DFT results

| Formula | Symmetry | Functional | Bulk modulus B0 [GPa] |
|---|---|---|---|
| HfZr2Ga9 | P4/mmm | DFT-r2SCAN | 105 |